{"compound": "β-Al0.5In0.25Ga1.25O3/β-(Al0.125Ga0.875)2O3 heterostructure, pseudomorphic on β-In0.25Ga1.75O3(001)", "method": "a dielectric-dependent hybrid + spin-orbit coupling", "electron barrier from the first layer into the second [eV]": -0.054, "calculated first layer's gap [eV]": 4.977, "calculated second layer's gap [eV]": 4.956}
{"compound": "P63/mmc Ti2GaN(0001) on R-3m Bi2Te3(0001)", "method": "r2SCAN+rVV10", "remark": "this method failed a lab check: work of separation", "work of separation [J/m²]": 2.24}
{"compound": "C2/m TiO(001) on R-3c InF3(01-12)", "method": "r2SCAN+rVV10", "remark": "this method failed a lab check: work of separation", "work of separation [J/m²]": 3.12}
{"compound": "a-SiO2/largely crystalline HfO2 with a layer of (Rb,Ga)Ox, Rb:Ga = 75:25", "method": "r2SCAN with HSE06's opening", "remark": "a learned potential made the glass", "calculated slab gap [eV]": 4.183}
{"compound": "ScPd3 on 3C-SiC(001)", "method": "r2SCAN with HSE06 band edges", "remark": "this method failed its lab check", "electron barrier [eV]": 0.67, "hole barrier [eV]": 1.55}
{"compound": "Nb(100) (Im-3m) on a CuAlO2(01-12) (R-3m) substrate", "method": "r2SCAN+rVV10 with HSE06 band edges", "remark": "this method failed a lab check: a barrier's change between two metals on one substrate", "electron barrier [eV]": 1.16, "hole barrier [eV]": 2.33}
{"compound": "Si3Ge(112) (P-4m2) [diamond structure (110)] grown on CuBr(110) (F-43m)", "method": "r2SCAN+rVV10", "work of separation [J/m²]": 1.20, "shortest distance across [Å]": 2.22, "interface dipole [eV]": 0.10}
{"compound": "K(110) (Im-3m) grown on MnIr(112) (P4/mmm)", "method": "r2SCAN+rVV10", "work of separation [J/m²]": 1.21, "shortest distance across [Å]": 3.22, "contact potential [eV]": -1.95}
{"compound": "Sc5Si3 on Si(111), with segregated Ge", "method": "r2SCAN with HSE06 band edges", "remark": "this method failed its lab check", "electron barrier [eV]": 0.16, "hole barrier [eV]": 0.96}
{"compound": "CoSi on AlP(110)", "method": "r2SCAN with HSE06 band edges", "remark": "this method failed a lab check: a barrier's change between two contacts on one III–V crystal; this method failed a lab check: a barrier's change between two nitrides or other such compounds on Si or Ge", "electron barrier [eV]": 0.93, "hole barrier [eV]": 1.33}
{"compound": "Ir3Ru on amorphous Al2O3", "method": "r²SCAN", "remark": "a learned potential made the glass", "work function of the parted electrode [eV]": 4.954, "unrelaxed work of separation [J/m²]": 1.555}
{"compound": "diamond(110) with a NiSi overlayer", "method": "r²SCAN", "interface energy [J/m²]": 3.64}
{"compound": "Fm-3m TiC(100) on Pm-3m MgAg(100)", "method": "r2SCAN+rVV10", "work of separation [J/m²]": 1.72, "shortest distance across [Å]": 2.19, "contact potential [eV]": 0.31}
{"compound": "crystalline TiVN2 on amorphous HfSiO4 with 4.5 O/nm² between them", "method": "r²SCAN", "remark": "a learned potential made the glass; this method failed its lab check", "effective work function [eV]": 5.780}
{"compound": "Mg(10-10) contact to MoSe2 monolayer", "method": "r2SCAN+rVV10 with HSE06 band edges", "remark": "this method failed a lab check: a barrier's change between two contacts, against spectra", "electron barrier [eV]": 0.494, "hole barrier [eV]": 1.312}
{"compound": "ScRe2 on O-terminated diamond(001)", "method": "r2SCAN with HSE06 band edges", "remark": "this method failed its lab check", "electron barrier [eV]": 3.44, "hole barrier [eV]": 1.85}
{"compound": "3C-SiC(110) with an AuZn overlayer", "method": "r2SCAN with HSE06 band edges", "remark": "this method failed its lab check", "electron barrier [eV]": 0.81, "hole barrier [eV]": 1.41}
{"compound": "ZrRh3(111) (Pm-3m) grown on BeO(0001)A (P6_3mc)", "method": "r2SCAN+rVV10", "remark": "this method failed a lab check: work of separation", "work of separation [J/m²]": 2.17}
{"compound": "F-43m SiC(111)B on P63/mmc Sc2O2S(0001)", "method": "r2SCAN+rVV10", "work of separation [J/m²]": 1.29, "shortest distance across [Å]": 1.70, "interface dipole [eV]": 1.68}
{"compound": "AlN(11−20) covered by Ag(111)", "method": "r2SCAN+rVV10", "spacing [Å]": 2.27}
{"compound": "GaSe on BiI3", "method": "r2SCAN+rVV10", "binding energy [meV/Å²]": 9.98, "spacing [Å]": 3.65, "interface dipole [eV]": 0.01}
{"compound": "P21/c Pt5Se4(001) on Pnma Sb2Se3(100)", "method": "r2SCAN+rVV10", "remark": "this method failed a lab check: work of separation", "work of separation [J/m²]": 0.52}
{"compound": "La in place of Si at the interface of SiO2 on Si(110), abrupt model", "system": "1.59×10¹⁴ per cm²", "method": "r²SCAN", "remark": "includes band bending; an idealized interface; this method failed its lab check", "potential step from the dopant (rise of SiO2's bands against Si's) [eV]": -0.67}
{"compound": "SiGe(110) with a NiP3 overlayer", "method": "r²SCAN", "interface energy [J/m²]": 0.60}